crystal, symmetry, system, method, wire-grid polarisation extinction ratio for 193 nm light [dB], WGP transmittance at 193 nm [%]
orthorhombic VNiSi, Pnma, "gap: HSE06, wavelength: 193, period: 100, width: 30, height: 150", "Meep, on r2SCAN", 23.8, 29
tetragonal Fe3Co, P4/mmm, -, "Meep, on r2SCAN", 6.8, 22
Ti6MoCo5, Immm, "gap: HSE06, wavelength: 193, period: 100, width: 30, height: 300", "Meep, on r2SCAN", 24.7, 17
tetragonal SrNi2Sb2, I4/mmm, -, "Meep, on r2SCAN", 23.4, 29